DFT results

## the gas-phase ion-pair formation e⁻ + AlFBr2 → AlBr2⁺ + F⁻ + e⁻
r2SCAN-D4//ωB97X-D3(BJ) results
remark: not checked against measurements
thermochemical threshold energy at 0 K: 10.78 eV

## gas-phase reaction Al(EtCp)(CH3)2 → Al(EtCp)(CH3) + CH3
a collision-limit estimate on ωB97M(2)//PBE0-D3(BJ) with Lindemann falloff results
remark: not checked against measurements
log10 of an upper bound on the rate constant in s⁻¹ (300 °C, in 100 Pa of N2): -11.6

## model 2 of the amorphous SiO2/amorphous InGaZnO4 heterostructure, In atom (bonded to 1 N at 2.12 Å and 5 O at 2.13 to 2.31 Å; bonded to the added N; 1.8 Å into the amorphous InGaZnO4 from the interface) at N on O's site with added H (charge 0; 0.6 Å into the amorphous InGaZnO4 from the interface) in a stack
HSE06 ΔSCF results
remark: atoms' shifts narrowly missed their lab check; one small model of the interface
core-level In 3d binding-energy shift (relative to the mean line inside the amorphous InGaZnO4 without the defect): -0.03 eV

## low-density a-InGaZnO4 (ρ = 5.53 g/cm³), O atom (neighbours Ga at 1.85 Å (which has 4 O), Zn at 2.04 Å (3 O), Zn at 2.05 Å (5 O), In at 2.14 Å (5 O)), no defects, quench #3
r2SCAN ΔSCF results
remark: not checked against measurements; a learned potential made the glass
core-level O 1s binding-energy shift (relative to its element's mean in the defect-free film): 0.61 eV